Calculated properties

compound  space group  case  functional  remark  result
Zr2Pt3PdSi4  P-4m2, #115  neutral Va_Pd center, cell size N_atoms = 40  PBEsol+DMFT  -  long-time d-shell moment in the paramagnet (maximum over sites) 0.035 μB; largest instantaneous d-shell magnetic moment 0.785 μB
Sr2PtNi3Ge4  C222, #21  -  SG4  -  mean density of states in a window of roughly ±0.4 eV centred on EF 0.568 states/eV per atom
ZrPdSb(001) slab  Pnma, #62  4.0-Å-thick slab  DFT (r2SCAN)  -  average nearest-neighbor distance 2.724 angstrom; vertical distance between the film's topmost and bottommost nuclei 2.810 angstrom; minimum nearest-neighbour distance 2.674 angstrom
MgGe2O5  Pbam, #55  -  HSE06+BSE  -  RI at 589 nm (incl. excitons) 1.942
MgPb2Sn2Se5  Imm2  (010) surface, 12.0 Å film  TASK  -  ionization energy 4.24 eV
CaYAuGe  F-43m, #216  -  PET-OMAD-S (machine-learned potential)  -  Hill-averaged shear modulus GH 35.34 GPa; Hill-averaged Young's modulus 90.39 GPa; elastic modulus C11 114.2 GPa; elastic modulus C12 45.10 GPa; elastic modulus C44 35.89 GPa; νH 0.279
CoAg2Al2(100) slab  I4mm, #107  11.8-Å-thick slab  r2SCAN+rVV10  -  net magnetization 0.22 μB per atom
Ta4Nb4Cr12CoNi3  C2/m  -  SevenNet-l3i5 (machine-learned potential)  -  volume 13.7 Å³ per atom
Cs2Ni3Te4  Fmmm, #69  -  hybrid DFT (HSE06)  -  theoretical Eg^dir 1.780 eV
Pd2GeO6  C2/m, #12  -  HSEsol  -  theoretical bandgap 2.81 eV
Pt2S2SeTe  P3m1, #156  Cl_Te center (site 2 of 2), 1 out of 6  rVV10  -  mean density of states in a window of roughly ±0.4 eV centred on EF 0.310 states/eV per atom
Mg4Al2Ta2SeN7  Cc, #9  pair in the middle configuration  DFT (r2SCAN)  -  minimum distance between the two selenium atoms 4.834 angstrom
Ca3Ni4Cu4  I-42m  -  r2SCAN+rVV10  -  mean density of states in a window of roughly ±0.4 eV centred on EF 0.638 states/eV per atom
Fr2ZnF5  P4/mmm  neutral F vacancy (6-fold site), 32-atom cell, from the pure elements  PET-MAD-S 1.6 (machine-learned potential)  -  defect formation energy -0.24 eV
Rb2Te5  C2/m  (001) surface, 10.2 Å film  DFT (r2SCAN)  -  surface formation energy 0.17 J/m²
Y2FeGa6(111) slab  Fm-3m, #225  4.9-Å-thick slab  DFT (PBEsol)  doubtful  spin polarization near the Fermi level 9.53 %
UCu2P2O10  C2/m, #12  -  vdW-DF2  doubtful  theoretical maximum gap around the Fermi energy 0.638 eV
Zn3S2Te  P3m1  -  PET-OMat-S (machine-learned potential)  -  formation energy -0.64 eV/atom
TiSnS4(001) slab  P2_1/c, #14  9.1-Å-thick slab  HISS  -  theoretical Eg^dir 1.343 eV
Sr2Mg2SiGe  P4mm, #99  Pb_Mg center, 1 out of 8  MS-B86bl  -  mean density of states in a window of roughly ±0.4 eV centred on EF 0.252 states/eV per atom
CoSeBr  Pmmn, #59  -  DFT (LDA)  doubtful: it includes the strain energy of another functional's geometry  formation energy -0.46 eV/atom
Fe3Al  Fm-3m, #225  Hf_Al center, 1 out of 8  WC  -  mean density of states in a window of roughly ±0.4 eV centred on EF 0.989 states/eV per atom; spin polarization near the Fermi level -33.66 %; total magnetic moment per cell 47.43 μB; highest spin moment of any atom 2.382 μB
Ba2PN3  Cmcm, #63  -  DFT (r2SCAN)  -  volume 17.2 Å³ per atom
In4Al2P5As  Pmm2, #25  -  DFT (r2SCAN)  -  unit cell dimension a 4.089 angstrom; lattice parameter b 4.089 angstrom; length of lattice vector c 17.40 angstrom
Zn2Cd3HgS4Se2  P1, #1  -  sX-LDA  -  theoretical bandgap 1.45 eV
YAgSn  -  (10-10) film, about 8 Å thick  DFT (r2SCAN)  -  mean density of states in a window of roughly ±0.2 eV centred on EF 0.524 states/eV per atom
Ba2Pt5Au5  Pmmm, #47  Cu_Au center (6-fold site), 1 out of 10  DFT (PBEsol)  -  ΔE_sub 0.18 eV
Ca2AuGa  P4/mmm  neutral Au-on-Ca antisite, 32-atom cell  HSE12s  -  mean density of states in a window of roughly ±0.4 eV centred on EF 0.441 states/eV per atom
MnPSe4  C2/m, #12  -  hybrid DFT (HSE06)  -  net magnetization 0.40 μB per atom
CsAgTeCl6  P312  -  HISS  -  theoretical Eg^dir 4.161 eV
TiV3O6  R3m, #160  Mg_V center (site 1 of 3), 1 out of 9  DFT (PBEsol)  doubtful  spin polarization near the Fermi level 22.57 %; total magnetic moment per cell 1.441 μB
Sr2Cu3InGe4  P-4m2  Ga substituting for In, 1 in 4  r2SCAN+SOC  -  mean density of states in a window of roughly ±0.4 eV centred on EF 0.308 states/eV per atom